DFT results

[GGA-PBEsol] In₄B₂As₃Sb₃ (P3m1): formation energy = 0.36 eV/atom
[RS-DDH] In₂GaAl₂P₅ (I-4m2), strained +2.25% in shear between [110] and [001]: calculated band gap = 2.14 eV
[r²SCAN-L] LuZr₃ (P4/mmm): density of states within about 0.2 eV of the Fermi level = 1.452 states/eV per atom, mean Fermi velocity = 2.530 10⁵ m/s
[HSE06] Cd2Mg2SSe3 (P3m1): calculated band gap = 2.25 eV
[HSE12s] TaRhNiAu (I-4m2): density of states within about 0.2 eV of the Fermi level = 0.323 states/eV per atom, mean Fermi velocity = 6.152 10⁵ m/s
[HSE06] SrSnS2 (P4/mmm): calculated smallest direct gap = 0.323 eV, hole mass (harmonic mean over directions) = 0.061 m_e, shear modulus (Hill average) = 31.02 GPa, Young's modulus (Hill average) = 78.36 GPa, elastic constant C11 = 98.12 GPa, elastic constant C12 = 47.45 GPa
[HSE06] AlB₂N₃ (P-4m2), (001)-plane biaxial strain: +1%: lattice constant a = 2.726 Å, lattice constant c = 11.78 Å, density = 3.439 g/cm³, mean distance to the nearest neighbour = 1.665 Å, shortest distance from Al to its first shell of neighbours = 1.814 Å, longest distance from Al to its first shell of neighbours = 1.823 Å
[HSE06] Au3TaS3Te (R3m): calculated smallest direct gap = 2.225 eV
[GGA-PBEsol] SrCuO2 (Cmcm): lowest optical phonon at the zone centre (negative if imaginary) = 82.97 cm⁻¹
[WC] MgZr₃N (Pm-3m): volume = 18.2 Å³/atom
[r²SCAN] Rb2Cu2SSe (Amm2): electron effective mass = 0.39 m_e
[HISS] Mn₂CoGe (F-43m): calculated band gap = 0.00 eV
[r²SCAN] CaRhNiSn₂ (I-4m2): lowest optical phonon at the zone centre (negative if imaginary) = 62.53 cm⁻¹
[PET-OMat-S (machine-learned potential)] Ca₂Pd₃ (Immm): formation energy = -0.68 eV/atom
[HSE06] YCuIn₅ (P4/mmm): volume = 23.4 Å³/atom
[GGA-PBEsol] W₂RuCu (Cmmm): calculated band gap = 0.00 eV